Simulation summary

## Ti$_{2}$V$_{2}$Si$_{4}$As$_{3}$P (space group I4mm)
MS1 results
enthalpy of formation: -0.49 eV atom⁻¹

## ScSn2TaO6 (space group Fm-3m)
SCAN results
enthalpy of formation: -2.43 eV atom⁻¹